Simulation summary

* theta-Al₂O₃, Ga_{Al}-Mg_{Al}, charge 0, spin 1/2, on the Al site with 4 O at a mean 1.77 Å and the Al site with 6 O at a mean 1.93 Å, about C1 symmetry, nucleus: O with 3 Al at 1.76 to 1.90 Å, 2.92 Å from the atom with the most spin: HSE06 (remark: HSE06, which gave the structure, may spread the hole too far) smallest-magnitude principal value of the ¹⁷O hyperfine tensor 0.28 MHz, ¹⁷O principal hyperfine coupling constant (middle by magnitude) 0.36 MHz, ¹⁷O HFC principal value Aii (greatest in magnitude) -20.9 MHz, core correction A1c to the ¹⁷O Fermi-contact hyperfine coupling 5.69 MHz
* decomposition of *RhCl(CO)₂ to *RhCl(CO) and *CO on C₂H₅-modified Rh(111) (C₂H₅ coverage 5.0 nm⁻²), slab area 1.01 × 10⁻¹⁴ cm² per cell: harmonic transition-state theory on rev-vdW-DF2 (remark: this method missed its lab check on clean surfaces' barriers; the saddle has no imaginary mode on a rigid slab; may be too fast, as any rise to the separated fragments isn't counted) log10(reaction probability per collision from the gas) at 300 °C, site blocking by the layer ignored 0.0
* amorphous GeSe, reaction Ge-Ge + H2 → Ge-H + H-Ge of one molecule with one Ge-Ge bond, at one 2.55 Å bond picked as typical, with the attacked Ge bonded to 2 Se and 2 Ge, and the leaving Ge to 3 Se and 1 Ge at angles of 105°, 115° and 132° to the bond: rev-vdW-DF2 on r2SCAN+rVV10 geometries (remark: the same calculation in r2SCAN+rVV10 missed its lab check on reaction energies; a learned potential made the glass; includes a lasting rearrangement of the glass) product-state energy with the free molecule plus empty glass as the zero of energy (negative = more stable) 0.54 eV
* amorphous GaZnO_x (Ga/Zn = 2/1), Zn atom (neighbours O at 1.85, 1.85 and 1.95 Å; nearest metal Zn at 2.96 Å; 2.29 Å from the defect) at an O vacancy (charge +2; the missing O was bonded to 2 Ga and 1 Zn; nearest metals Ga at 2.3 Å, Zn at 2.3 Å, Ga at 2.4 Å, Ga at 3.1 Å and Ga at 3.4 Å): HSE06 on r2SCAN geometries (remark: such values missed their lab check; a learned potential made the glass) C_Q(⁶⁷Zn) 58.0 MHz, electric-field-gradient (EFG) asymmetry η 0.40
* reaction Al(CH3CH(CH2)CH3)3(g) + Ru(dmbd)(CO)3(g) → RuAl(s) + dmbd(g) + 3 CH3C(CH2)CH3(g) + 3 CO(g) + 3/2 H2(g), dmbd: 2,3-dimethylbutadiene: CCSD(T) with measured sublimation enthalpies and rev-vdW-DF2's formation energy of the solid enthalpy change of the reaction at 298 K 2.50 eV
* the reaction HCO* → CH* + O* on Al/Cu-terminated θ-CuAl2(101): harmonic transition-state theory on rev-vdW-DF2 (remark: this method missed its lab check on barriers) lg(k_rev/s⁻¹) at 300 °C, site-normalised, unit coverages -1.4
* InGaZnO₄ quenched into the amorphous state at 3 K ps⁻¹, O atom (bonded to 1 In and 3 Zn; 2.54 Å from the defect) at an O vacancy holding two H (charge 0; as two H on metals; the missing O was bonded to 2 In and 2 Zn; nearest metals In at 2.0 Å, Zn at 2.0 Å, Zn at 2.2 Å, In at 2.7 Å and Ga at 3.3 Å): HSE06 on r2SCAN geometries (remark: such values missed their lab check; a learned potential made the glass) electric quadrupole coupling constant C_Q of the O-17 nucleus -3.44 MHz
* hexagonal Ru in P6₃/mmc, No. 194, H-O interstitial pair, pair at 4.86 Å in a cell of 96 lattice sites, no bridging host atoms, 6 Ru in the first shell of H, 4 in that of O: RPBE on rescaled r2SCAN geometries (remark: not checked against measurements) binding energy Eb (positive values indicate an attractive interaction) -0.009 eV
* wurtzite GaN in P63mc, Mn on Ga's site next to Zn on Ga's site, charge 0, spin 3/2, about Cs symmetry, nucleus: Ga with 4 N at 1.94 to 1.95 Å, 3.22 Å from the atom with the most spin, mean of 2 alike: HSE06 (remark: the isotropic part lacks core polarization) ⁶⁹Ga principal hyperfine coupling constant (smallest in magnitude) 16.5 MHz, middle principal value of A(⁶⁹Ga) by magnitude 17.6 MHz, largest-magnitude principal value of the ⁶⁹Ga hyperfine tensor 21.8 MHz
* beta-Si₃N₄, V_{N}-Hᵢ, N site with Si coordination number 3 and average bond distance 1.73 Å, supercell moment 0 μB for charge 0, 1 μB for charge -1, metastable atomic arrangement for charge -1: r2SCAN (remark: one charge is never the lowest (negative U); such values missed their lab check) Franck–Condon shift dFC in charge state 0, from the geometry of charge state -1 0.83 eV, electron–phonon coupling strength (Huang–Rhys factor) in charge state 0, from the geometry of charge state -1 16, effective phonon energy ħΩ in charge state 0, along the 0/-1 configuration coordinate 43 meV, Franck–Condon shift dFC in charge state -1, from the geometry of charge state 0 0.74 eV, electron–phonon coupling strength (Huang–Rhys factor) in charge state -1, from the geometry of charge state 0 15, effective phonon energy ħΩ in charge state -1, along the 0/-1 configuration coordinate 41 meV
* a free-standing (001) film of 6 cation layers cut from polar orthorhombic (Pca21) ZrO2, polar axis c, with 2 × (OH⁻ added on the positive face and H⁺ added on the negative face) per 27 Å² cell, faces named by its polarization as cut: PBEsol on r2SCAN+rVV10 geometries (remark: not checked against measurements; the film left that phase as it relaxed, and what it became depends on the search; rough, as the bare film leaves this phase) ΔE per surface charge pair added by H₂O uptake, vs. the bare slab (negative if favorable) -1.937 eV
* perovskite (BaTiO₃)_8 containing 1 Ba-site La and 1 Ti-site Ga, monodomain at 0 K and constant strain, one unstressed quasi-random configuration, SG R3m, pseudocubic lattice parameters a ≤ b ≤ c: PBEsol (remark: the same calculation in r2SCAN+rVV10 missed its lab check; seems to include a switch that may be irreversible; the cell is polar, so this may be a frozen ferroelectric's response) effective dielectric constant along the c axis over a ±1 MV/cm field range 230, induced polarization P_ind at E = 1 MV/cm (along c, stiffer polarity) 5.74 μC/cm2, Wst at 1 MV/cm (along c, stiffer sense) 2.67 J/cm³, dielectric polarization induced by a c-axis bias of 1 MV/cm of the softer polarity 34.89 μC/cm2, ESD at 1 MV/cm (along c, softer polarity) 6.91 J/cm³
* amorphous InZnO_x (In/Zn = 1/3), nearest metal to an H on metal at an O vacancy holding two H (charge 0): HSE06 ΔSCF on r2SCAN geometries (remark: not checked against measurements; a learned potential made the glass; some sites include a lasting rearrangement of the glass) mean shift in Zn 2p core-electron binding energy (ΔCEBE) across 11 sites where the atom is zinc, measured from that element's average in the defect-free film 0.16 eV, lowest shift in Zn 2p core-electron binding energy (ΔCEBE) among 11 zinc sites, measured from the zinc mean in the defect-free film -0.33 eV, Zn 2p core-level shift (CLS) from the mean Zn 2p BE of the defect-free film, maximum across the 11 sites that are Zn 0.49 eV, site-to-site variation (1σ) in the Zn 2p core-level shift across the 11 sites where the atom in question is Zn 0.21 eV
* (001) surface of SnF₄, reaction Sn(OH)3* + F* + H2O(g) → Sn(OH)4* + HF(g) at a top Sn atom (originally bonded to 6 F), periodic surface cell, 1.65 nm² in area: HSE06-D3(BJ)//r2SCAN+rVV10 (remark: not checked against measurements; a state is an ion pair, not a neutral adsorbed molecule) ΔE_rxn for the ligand-uptake step -0.08 eV
* gaseous MnCp(CO)2(OH2), name: aquadicarbonyl(cyclopentadienyl)manganese: ωB97M-V//ωB97X-D3(BJ) (remark: not checked against measurements) ionisation energy (vertical) 6.67 eV, VDE (anion optimizes to a loose complex of fragments) 1.97 eV
* gaseous ZrCl2(NMe2), name: dichloro(dimethylamido)zirconium: G0W0@ωB97X-D3(BJ)//ωB97X-D3(BJ) (remark: not checked against measurements) IE of occupied level 7, numbered from the top with degenerate levels merged 12.5 eV, IE of occupied level 8, numbered from the top with degenerate levels merged 12.9 eV, IE of occupied level 9, numbered from the top with degenerate levels merged 13.8 eV, IE of occupied level 10, numbered from the top with degenerate levels merged 14.5 eV, IE of occupied level 11, numbered from the top with degenerate levels merged 15.8 eV, IE of occupied level 12, numbered from the top with degenerate levels merged 16.1 eV
* the gas-phase dissociation SnH3(hmds) → SnH3 + hmds, hmds: bis(trimethylsilyl)amido: PBE0-D3(BJ)//ωB97X-D3(BJ) (remark: not checked against measurements) bond dissociation energy at 0 K 3.28 eV
* unsupported 6-cation-layer ZrO₂ (001) slab cleaved from the antipolar Pbca phase, clean film indexed on a 10.1 × 5.3 × 5.1 Å cell, 1 Si_Zr per 53 Å² surface supercell, dopants just beneath the outermost cation layer: r2SCAN on r2SCAN+rVV10 geometries (remark: the same calculation in r2SCAN+rVV10 missed its lab check) silicon segregation energy ΔE_seg (zero at the film center, negative = more stable) -1.328 eV per Si
* diffusion of the Ni vacancy along the coincidence interface of Pnma NiSi(010) with two sheets of graphene, commensurate 4:21 surface cells, θ = 12.6°, ε(graphene) = 2.4%, 1%: r2SCAN+rVV10 (remark: the same calculation in r2SCAN missed its lab check; an idealized interface; may depend on the cell's width) point-defect segregation energy from bulk NiSi (negative if exothermic) -1.46 eV
* m-HfO₂, Te_{O}, charge -1, spin 1/2, on the O site with 3 Hf at a mean 2.08 Å, about C1 symmetry, nucleus: Hf with 7 O at 2.04 to 2.28 Å, 3.03 Å from the atom with the most spin: HSE06 site spin magnetisation (Voronoi-cell integration) 0.173 electrons, spin-up minus spin-down s occupation in the atom's PAW sphere 0.001 electrons, atomic p spin population ρp (PAW sphere) 0.003 electrons, atomic d spin population ρd (PAW sphere) 0.148 electrons
* amorphous In-Ga-Zn-O (In:Ga:Zn = 4:1:1), O atom (bonded to 3 In at 2.08 Å), pristine, quenched model 7: HSE06 on r2SCAN geometries (remark: such values missed their lab check; a learned potential made the glass) electric quadrupole coupling constant C_Q of the O-17 nucleus 5.94 MHz
* Al(C2H5)2Cl adsorbed on Al/Sc-terminated Al3Sc(111): detailed balance with unit sticking on optB88-vdW//rev-vdW-DF2 (remark: the same calculation in rev-vdW-DF2 missed its lab check on binding energies) log10 of the rate constant for desorption in s⁻¹ at 200 °C -0.9, log10 of the rate constant for desorption in s⁻¹ at 300 °C 2.2
* As3≡Ga• dangling bond near the Al₂O₃/In₀.₅Ga₀.₅As(110) interface, 1.2 Å into the In0.5Ga0.5As from interface 1, the upper (110) face of In0.5Ga0.5As against Al2O3, total charge 0, reaction: Ga• + H2O → Ga-OH + H: HSE06 (remark: one path at one site in one model; the released atom ends up bonded, not free; a carrier stays in the bands, so the reacting atoms have another charge; not checked against measurements) Ea (forward) 0.33 eV, activation energy of the reverse reaction 1.10 eV, energy of reaction (final minus initial state) -0.77 eV
* HfN in Fm-3m, free-standing 1.17 nm thick (111) film, 9 atomic layers, both faces Hf-terminated, 300 K, current along [10-1]: PBEsol on rescaled r2SCAN geometries (remark: not checked against measurements; functionals differ widely on its moments; another spin state competes) G_ball/W (ΔEF = -0.2 eV) 11.5 G₀/nm, G_ball/W (ΔEF = -0.1 eV) 12.9 G₀/nm, G_ball/W (ΔEF = +0.1 eV) 12.6 G₀/nm, G_ball/W (ΔEF = +0.2 eV) 11.3 G₀/nm
* surface reaction MoOF₄_ads → MoF₄_ads + O_ads on Mo(110) with 3.6 × 10¹⁴ cm⁻² of preadsorbed C₂H₅, slab area 1.12 × 10⁻¹⁴ cm² per cell: optB88-vdW//rev-vdW-DF2 (remark: the same calculation in rev-vdW-DF2 missed its lab check on clean surfaces' barriers; the layer rearranges into a higher form than its reference, and a lower one may exist; it may split as it lands) ETS − EIS, with the adsorbed reactant as initial state 0.21 eV
* amorphous In-Ga-Zn-O (In:Ga:Zn = 3:1:2), Zn atom (bonded to 5 O; 3.79 Å from the defect) at an O vacancy holding one H (charge +1; as H on metal; the missing O was bonded to 3 In and 1 Ga; nearest metals Ga at 1.9 Å, In at 2.2 Å, In at 2.3 Å, In at 2.7 Å and Zn at 3.0 Å): LAK on r2SCAN geometries (remark: such values missed their lab check; a learned potential made the glass; the sign means little, as η is near 1) C_Q(⁶⁷Zn) -15.1 MHz
* cubic Y₂O₃ in Ia3̄, No. 206, Al_{Y}, Y site type: 6 × O at mean 2.28 Å, spin polarization 0 μB at q = 0 and 1 μB at q = -1: r2SCAN (remark: such energies were too low in their lab check) vertical photoionisation energy for electron release from charge state -1 1.38 eV
* initially bare NbN (100) (2.6 nm⁻² N → O), removal of one surface atom as NO(g), periodic surface cell, 0.78 nm² in area: RPBE//r2SCAN+rVV10 (remark: not checked against measurements; a rebuilt layer, which a real surface needn't reach; an upper bound) lowest removal energy found among the sites, with any ligands supplied by the surface 6.33 eV
* a free-standing (001) film of 6 cation layers cut from monoclinic (P21/c) ZrO2, 2×1 cell, bare, doped with 2 Dy for Zr and 1 O vacancy per 54 Å² cell, dopants in the second cation layer: r2SCAN on r2SCAN+rVV10 geometries (remark: not checked against measurements; includes a lasting rearrangement of the host) ΔE_sol per Dy, C-type Dy₂O₃ → m-ZrO₂ -0.063 eV per Dy, change in vacuum-level discontinuity on dopant incorporation (surface near the dopants minus remote surface) -0.56 eV
* gaseous BiMe2, name: dimethylbismuth: binary-encounter-Bethe (BEB) theory on G0W0 levels//ωB97X-D3(BJ) (remark: not checked against measurements) total EI cross section (8 eV) 0.115 Å², total EI cross section (10 eV) 0.729 Å², total EI cross section (12 eV) 1.80 Å², total EI cross section (15 eV) 3.42 Å², total EI cross section (20 eV) 6.28 Å², total EI cross section (30 eV) 9.86 Å²
* gaseous Nb(O)Me3, name: trimethyloxoniobium: G0W0@ωB97X-D3(BJ)//ωB97X-D3(BJ) (remark: not checked against measurements) IE of occupied level 7, numbered from the top with degenerate levels merged 21.9 eV, IE of occupied level 8, numbered from the top with degenerate levels merged 26.7 eV
* an O dangling bond (backed by one Si) near the interface of SiO2 on Si0.5Ge0.5(001) strained to Si, 5.3 Å into the amorphous SiO2 from interface 1, total charge 0, reaction: O-H + H′2 → O-H′ + HH′: HISS (remark: one path at one site in one model; the same calculation in HSE06 missed its lab check) transition-state energy ETS referenced to the isolated neutral passivated dangling bond and H₂(g) 3.14 eV